{"formula": "MgCo2Si", "sg": "P4/mmm", "xc": "r²SCAN", "real dielectric function ε_1(633 nm)": -1.9, "imaginary part of the relative permittivity at 633 nm": 23}
{"formula": "RbBiCoCl6", "sg": "C2", "xc": "r²SCAN+U+rVV10", "volume magnetization μ_0M [T]": 0.13}
{"formula": "Y4AuInO", "sg": "Cmcm", "xc": "r²SCAN", "density of states at the Fermi level with spin-orbit coupling [per eV per atom]": 0.31}
{"formula": "IrPdZnIn", "sg": "Pmmm", "xc": "r²SCAN", "width of the energy range where the principal components of Re ε differ in sign [eV]": 0.00, "⟨ε_2^inter⟩ (800–2500 nm)": 24}
{"formula": "Y(CH3ON)2(HCO2)3", "sg": "C2", "xc": "r²SCAN", "shear modulus μ [GPa]": 15.5, "Young's modulus [GPa]": 41.0, "Poisson ratio (ν)": 0.32, "volumetric mass density [g cm⁻³]": 2.11, "bulk modulus (K) [GPa]": 36.8, "universal elastic anisotropy index": 0.69}
{"formula": "CaV4O6", "sg": "P21/m", "xc": "r²SCAN+U", "zz component of the Ca electric-field-gradient tensor in its principal axis system [×10²¹ V/m²]": 2.81, "EFG asymmetry parameter η at the Ca site": 0.37, "magnitude of e²qQ/h at the Ca site [MHz]": 2.78, "Ca NQR frequency ν_NQR (highest line) [MHz]": 0.586}
{"formula": "LaNiCuGa2", "sg": "P4/nmm", "xc": "r²SCAN", "volume per atom [Å³ per atom]": 17.8}
{"formula": "SrFe2P2", "sg": "I4/mmm", "xc": "r²SCAN", "remark": "metallic, and in good metals electrons carry most of the heat", "Pugh's ductility index (B/G)": 1.40, "longitudinal wave velocity [km/s]": 4.98, "S-wave velocity V_S [km/s]": 3.01, "average elastic wave velocity v_m [km/s]": 3.33, "Debye temperature (Θ_D) [K]": 380, "theoretical minimum κ_L [W m⁻¹ K⁻¹]": 0.90}
{"formula": "Ca6Al2Bi", "sg": "Immm", "xc": "r²SCAN", "width of the energy range where the principal components of Re ε differ in sign [eV]": 0.00, "⟨ε_2^inter⟩ (800–2500 nm)": 25}
{"formula": "Mg8Ru", "sg": "I4/mmm", "xc": "r²SCAN", "⟨q_Bader⟩(Ru) [e]": -5.90}
{"formula": "BaMgPd", "sg": "Pnma", "xc": "r²SCAN", "volume per atom [Å³ per atom]": 27.7}
{"formula": "Ho3CrB7", "sg": "Cmcm", "xc": "r²SCAN", "shear modulus μ [GPa]": 158, "Young's modulus [GPa]": 363, "Poisson ratio (ν)": 0.15, "volumetric mass density [g cm⁻³]": 8.24, "bulk modulus (K) [GPa]": 172, "universal elastic anisotropy index": 0.06}